Calculated properties

| crystal | space group | method | CIE L* | CIELAB a* (+ red, − green) | CIELAB b* | chroma in the CIE L*a*b* colour space |
|---|---|---|---|---|---|---|
| Ag$_{4}$TeSe | Amm2 | r2SCAN | 63 | 2 | -2 | 3 |
| TiPdPt | Pnma | r2SCAN | 78 | 1 | 2 | 2 |
| Sc$_{2}$Ag$_{4}$Zn$_{5}$ | Fmmm | r2SCAN | 81 | 3 | 7 | 7 |
| Pd5PtAg6 | Immm | r2SCAN | 80 | 1 | 7 | 7 |
| BaYTe2 | R-3m, rhombohedral | r2SCAN+rVV10 | 40 | 0.00 | -21 | 21 |
| PrAu2In4 | Pnma, orthorhombic | r2SCAN | 84 | 0.00 | -2 | 2 |
| Ca5Pd6Sn6 | Im-3m | r2SCAN | 77 | -3 | 11 | 11 |
| Ca$_{2}$Au$_{3}$ | P4/mbm | r2SCAN | 81 | 3 | 3 | 4 |
| ZnIn$_{6}$Sb$_{2}$ | P$\bar{6}$2m | r2SCAN+rVV10 | 91 | 0.00 | 0.00 | 0.00 |
| Lu$_{4}$B$_{3}$C$_{4}$ | P$\bar{1}$ | r2SCAN | 63 | 0.00 | 2 | 2 |
| RuRh4In5 | P4/mmm | r2SCAN | 75 | 1 | 2 | 2 |
| Sc$_{6}$PdCu$_{5}$ | Cmmm | r2SCAN | 69 | 8 | 17 | 19 |
| Y$_{4}$PS$_{3}$ | Cmmm | r2SCAN | 72 | 25 | 64 | 68 |
| CuZn$_{6}$Ga | P4/mmm | r2SCAN | 94 | 2 | 8 | 9 |
| Y$_{2}$Mg$_{2}$Zn$_{15}$ | R$\bar{3}$m | r2SCAN | 84 | -1 | -3 | 3 |
| Y$_{2}$AgAu$_{3}$ | P4mm | r2SCAN | 76 | 6 | 3 | 7 |